Task: estimate the DFT-r2SCAN result for an O atom (bonded to 1 In and 2 Ga; 3.81 Å from the defect) at an O vacancy holding two H (charge 0; as one H on metal and a hydroxyl; the missing O was bonded to 3 In; nearest metals In at 2.0 Å, In at 2.1 Å, In at 2.3 Å, Zn at 3.0 Å and Zn at 3.2 Å) in amorphous form of InGaZnO4 (remark: not checked against measurements; a learned potential made the glass; it may ionize in a larger cell; includes a lasting rearrangement of the glass; with the core hole its sign may differ).
Answer: O 1s XPS binding energy shift (initial-state approximation) referenced to the mean of all O sites in the defect-free film 0.28 eV and initial-state ΔBE(O 1s) vs. the same atom without the defect -0.04 eV